Relaxed structures from a DFT study of these cases:
- bulk wurtzite Al0.86Sc0.14N; ordered alloy with zigzag chains of the rarer cation, stress-free
- bulk hcp Ti; stress-free
- a shorted capacitor of wurtzite Al0.86Sc0.14N (0001) between Ti(0001) electrodes; 8 cation planes thick, ordered alloy with zigzag chains of the rarer cation, hcp Ti strained to fit the film, single domain

They can include metastable forms, forms that only their symmetry keeps from distorting, and reference structures, such as a clean host or a free molecule. Many lattices were held, and may come from another functional. Learned potentials proposed many of the starting structures, and made any amorphous part.

A periodic stack of film and electrode (48 Al, 56 N, 8 Sc and 54 Ti atoms), relaxed in r2SCAN+rVV10 with its third lattice vector free:
166
Lattice="8.3742 0 0 -4.2013 7.2682 0 -2.7186 2.8321 34.4653" pbc="T T T"
Al -0.713 3.432 0.035
Al 4.682 4.058 0.028
N 5.35 1.027 1.775
N 2.449 2.264 1.818
N 1.746 5.128 1.783
N -1.076 6.082 1.791
N -0.669 3.105 1.887
N 4.784 4.149 1.873
N 3.939 7.195 2.107
Sc 1.792 0.345 2.271
Al 4.195 2.429 2.448
Al 1.135 3.463 2.446
Al 0.637 6.534 2.392
Al 7.064 1.417 2.491
Al -1.81 4.491 2.483
Al 3.481 5.411 2.486
N 7 1.511 4.344
N 4.168 2.399 4.322
N 1.105 3.421 4.328
N -1.839 4.526 4.35
N 3.478 5.302 4.341
N 0.625 6.545 4.297
N -2.289 7.631 4.446
Sc -4.289 7.227 4.827
Al 5.295 1.023 4.942
Al 2.391 2.127 4.92
Al -0.672 3.134 4.945
Al 4.768 4.089 4.945
Al 1.72 5.115 4.948
Al -1.153 6.201 4.924
N 5.287 1.023 6.828
N 2.414 2.245 6.796
N -0.637 3.072 6.828
N 4.798 4.143 6.829
N 1.741 5.16 6.825
N -1.099 6.087 6.797
N -4.378 7.214 6.96
Sc -2.376 7.612 7.35
Al 7.061 1.394 7.42
Al 4.171 2.451 7.434
Al 1.135 3.47 7.426
Al -1.798 4.458 7.426
Al 3.515 5.437 7.42
Al 0.608 6.54 7.432
N 7.004 1.494 9.293
N 4.154 2.412 9.32
N 1.108 3.421 9.32
N -1.833 4.51 9.319
N 3.489 5.329 9.294
N 0.61 6.544 9.325
N -2.29 7.626 9.449
Sc -4.293 7.234 9.837
Al 5.297 1.032 9.921
Al 2.386 2.127 9.923
Al -0.673 3.119 9.919
Al 4.766 4.104 9.917
Al 1.733 5.118 9.925
Al -1.162 6.184 9.925
N 5.297 1.025 11.821
N 2.405 2.22 11.797
N -0.64 3.062 11.818
N 4.788 4.151 11.817
N 1.75 5.158 11.816
N -1.119 6.09 11.797
N -4.378 7.218 11.922
Al 7.074 1.377 12.426
Al 4.165 2.449 12.41
Al 1.14 3.462 12.407
Al -1.8 4.454 12.41
Al 3.52 5.462 12.42
Al 0.598 6.536 12.41
Sc -2.401 7.601 12.396
N 7.036 1.457 14.309
N 4.148 2.414 14.3
N 1.127 3.416 14.303
N -1.826 4.506 14.305
N 3.508 5.386 14.301
N 0.587 6.537 14.308
N -2.333 7.616 14.508
Al -0.658 3.119 14.886
Al 4.768 4.112 14.881
Al 1.736 5.12 14.885
Al 1.088 8.291 14.878
Al 2.388 2.12 14.951
Al -1.175 6.179 14.959
Sc -4.298 7.238 15.048
N 2.43 2.23 16.829
N -0.619 3.084 16.775
N 4.796 4.165 16.77
N 1.771 5.153 16.763
N -1.115 6.089 16.842
N 1.088 8.285 16.768
N -4.424 7.253 17.26
Al -1.384 1.503 17.445
Al 4.222 2.449 17.425
Al -1.81 4.44 17.439
Al 0.64 6.508 17.434
Al 1.16 3.493 17.455
Al 3.497 5.375 17.481
Sc -2.3 7.641 17.623
Ti -4.805 7.315 19.504
Ti 1.825 5.184 19.963
Ti -0.825 5.402 20.009
Ti 0.698 7.777 19.995
Ti 0.359 2.659 20.132
Ti 3.182 2.79 20.065
Ti -2.308 2.926 20.08
Ti -3.578 5.107 20.112
Ti -2.308 7.606 20.486
Ti 3.353 6.075 22.215
Ti 1.885 3.598 22.318
Ti -0.866 3.726 22.345
Ti 2.031 8.48 22.318
Ti 4.642 3.579 22.447
Ti 0.507 6.132 22.353
Ti -0.76 8.492 22.422
Ti -2.276 5.952 22.526
Ti -3.696 8.524 22.539
Ti -2.253 2.811 24.768
Ti 0.486 2.836 24.846
Ti 3.264 2.808 24.838
Ti -3.69 5.244 24.838
Ti 1.927 5.24 24.767
Ti -5.08 7.62 24.787
Ti 0.534 7.693 24.823
Ti -0.867 5.236 24.865
Ti -2.244 7.647 24.897
Ti 1.874 3.631 27.21
Ti 4.709 3.615 27.196
Ti 3.294 6.035 27.238
Ti 0.498 6.057 27.248
Ti -3.662 8.436 27.225
Ti -0.881 8.481 27.25
Ti 1.927 8.473 27.226
Ti -0.89 3.621 27.277
Ti -2.263 6.028 27.311
Ti 3.253 2.876 29.536
Ti 0.463 2.713 29.601
Ti -2.288 2.793 29.581
Ti -3.702 5.28 29.624
Ti 1.876 5.27 29.569
Ti -5.055 7.659 29.614
Ti -2.241 7.654 29.623
Ti 0.527 7.688 29.627
Ti -0.84 5.191 29.747
N 3.205 4.472 30.828
N -0.87 6.882 30.906
Ti 4.717 3.665 31.851
Ti 1.746 3.538 31.987
Ti -3.466 8.155 32.085
Ti 2.194 8.348 32.139
Ti -0.667 8.604 32.061
Ti -0.843 3.339 32.162
Ti 3.302 5.903 32.234
Ti 0.541 6.207 32.218
Ti -2.067 5.897 32.294
N 4.566 4.661 33.652
N 1.618 5.152 33.722
N 0.67 7.961 33.662
N -4.798 7.471 33.773
N -1.047 3.202 34.264
Al 2.849 3.903 34.342
Al -0.295 4.909 34.401
Al -1.1 7.568 34.373
Al -3.995 9.114 34.394
Sc 1.148 9.999 34.428
